DFT results

Crystal, Symmetry, Method, Remark, Hole mass (harmonic mean over directions) [m_e]
Mg4TeS2Se, "Pmm2, orthorhombic", DFT-PBEsol, doubtful, 0.652